First-principles data

IrHfSr₂O₆ (C2/m, no. 12) by r²SCAN → density 8.24 g/cm³
Pb3Mn3(TeO6)(PO4)2 (P321) by r2SCAN+U → density 5.91 g/cm³; vs experiment: Pb3Mn3(TeO6)(PO4)2 (trigonal): density = 6.029 g/cm³ (X-ray density)
VTiSr₂O₆ (C2/m, no. 12) by r2SCAN+U → density 5.25 g/cm³
Cs3NaPt2(CN)8·3H2O (C2/c) by r2SCAN+rVV10 → density 3.68 g/cm³